Compound; Symmetry; System; Method; Remark; Result; lab value
Ge2SbScO5; P3m1; -; LDA; -; density of electronic states g(E) within roughly 0.2 eV on either side of the Fermi level 0.240 states/eV per atom; -
SnBiSbTe4; -; sheet; PBE; -; ionization energy 5.08 eV; -
Sr2HfRuO6; I4/m; +2.4% uniaxial deformation along [110]; SevenNet-l3i5 (machine-learned potential); -; "E(ε) − E(0) 5.479 meV atom⁻¹; applied uniaxial stress (σ > 0 for tension) 5.473 GPa"; -
Sr3Zr2RuO9; P4/mmm; -; PBEsol; -; magnetic moment per atom 0.12 μ_B/atom; -
Ga4PAs3; Amm2; -; GFN1-xTB (tight binding); -; compression modulus 60 GPa; -
tetragonal barium titanate; P4mm; -; PBE; -; m_e* 0.66 m_e; electron mass 6.5 m_e (n-type)
W2Mo; P-3m1; (0001) biaxial strain, ε_∥ = +1.5%, ε_⊥ = 0; AM05; -; "density of electronic states g(E) within roughly 0.2 eV on either side of the Fermi level 0.500 states/eV per atom; mean Fermi velocity ⟨v_F⟩ 7.693 10⁵ m/s"; -
Mo2Se3Te; P-3m1; P-3m1 ordering, 24% unlike pairs; PET-OMat-S+D3(BJ) (machine-learned potential); -; ΔH_f -0.56 eV/atom; -
GeSi3; P3m1; -; PBE; -; "volumetric mass density 3.082 g/cc; average nearest-neighbor distance ⟨d_NN⟩ 2.385 angstrom; unit cell dimension a 3.895 angstrom; c 6.434 angstrom; average Ge-site bond length (4 nearest neighbors) 2.409 angstrom"; -
RbFeTe2; C2/c; +0.75% isotropic strain within the (100) plane; PBE; -; "largest Rb–ligand distance in the first coordination shell 3.958 angstrom; strain along the (100) plane normal -0.915 %"; -
Sr2ZrRuO6; I4/m; -; r²SCAN; -; "electronic density of states at the Fermi level N(E_F) 0.288 states/eV per atom; spin polarisation near the Fermi level -100 %; largest single-site spin moment (m_max) 1.149 μB"; -
CdCl2-type manganese(II) chloride; -; -; mBJ; "not the ground state; doubtful"; orientationally averaged effective hole mass (harmonic average) 2.090 m_e; -
HfZrCrN3; Imm2; -; MACE-MPA-0 (machine-learned potential); -; ΔH_f -1.31 eV/atom; -
NbW5IrPt; Pmm2; -; PET-OMat-S (machine-learned potential); -; "Voigt–Reuss–Hill shear modulus 98.60 GPa; Young's modulus E in the Hill approximation 264.1 GPa; Poisson's ratio from the Hill-averaged bulk and shear moduli 0.340; aggregate compressional wave velocity V_P 4.751 km s⁻¹; isotropic aggregate V_S 2.342 km s⁻¹; Debye temperature (elastic) 309.6 K"; -
AlTaSe4; P-6m2; -; PBE+D3(BJ); -; average volume per atom 20.9 Å³/atom; -
ZrSiC2; P63mc; -; PBE; -; calculated minimum direct band gap 0.714 eV; -